When monoclinic NaBiZr2O6 in No. 12 is calculated with GGA-PBE, the mean distance from Zr to its nearest neighbour is 1.896 Å.